ωB97M-V//ωB97X-D3(BJ) predicts that the gas-phase electron-impact dissociative ionization e + NbF2 → NbF⁺ + F + 2e (remark: not checked against measurements) has a thermodynamic threshold (T = 0 K) of 13.79 eV.
PBE0-D3(BJ)//ωB97X-D3(BJ) predicts that the gas-phase dissociative ionization e⁻ + BBr3(PMe3) → BBr2(PMe3) + Br⁺ + 2 e⁻ (remark: not checked against measurements) has a thermodynamic threshold (T = 0 K) of 15.60 eV.
r²SCAN-D4//ωB97X-D3(BJ) gives the gas-phase dissociative ionization e⁻ + SiMeCl3 → SiCl3⁺ + CH3 + 2 e⁻ (remark: not checked against measurements) a thermodynamic threshold (T = 0 K) of 11.65 eV.
ωB97M-V//ωB97X-D3(BJ) predicts that the dissociative (e,2e) reaction of gas-phase HfF4 leading to neutral HfF3 and the F⁺ ion (remark: not checked against measurements) has a thermodynamic threshold (T = 0 K) of 24.37 eV.
CCSD(T)//ωB97X-D3(BJ) gives the electron-impact fragmentation of CF2Br2 gas into the cation CF2Br⁺ and the atomic anion Br⁻ (remark: not checked against measurements) a thermodynamic threshold (T = 0 K) of 7.82 eV.
PBE0-D3(BJ)//ωB97X-D3(BJ) predicts that the gas-phase ion-pair formation e⁻ + NMe2Pr → nPr⁺ (rearranged) + NMe2⁻ + e⁻ (parent molecule: N,N-dimethylpropylamine) (remark: not checked against measurements) has a thermodynamic threshold (T = 0 K) of 9.92 eV.
B2GP-PLYP-D3(BJ)//ωB97X-D3(BJ) gives the gas-phase ion-pair formation e⁻ + InF3(PMe3) → InF3⁻ + PMe3⁺ + e⁻ (remark: not checked against measurements) a thermodynamic threshold (T = 0 K) of 6.93 eV.
B2GP-PLYP-D3(BJ)//ωB97X-D3(BJ) predicts that the gas-phase electron-impact dissociative ionization e + SF2Cl → SFCl⁺ + F + 2e (remark: not checked against measurements) has a thermodynamic threshold (T = 0 K) of 11.69 eV.